Computed values

We ran HSE06+D3(BJ) on Sb2Se2Te [R-3m] (-3% uniaxial strain along [11-20], other dimensions held) and found that its computed minimum vertical band gap is 0.309 eV, its energy difference ΔE with respect to the unstrained lattice is 8.171 meV per atom and its axial stress under uniaxial loading (tensile positive) is -3.287 GPa. We ran hybrid DFT (HSE06) on Sr4AsP11 [P1] (cell parameters taken from Ba4AsP11) and found that its computed minimum vertical band gap is 2.171 eV. We ran evGW0@PBEsol on Al2CO [R-3m] (+2.25% biaxial strain in the (10-10) plane) and found that its computed minimum vertical band gap is 1.660 eV. We ran revPBE0 on Hg2Zn3S3Te2 [R3m] and found that its computed minimum vertical band gap is 0.601 eV.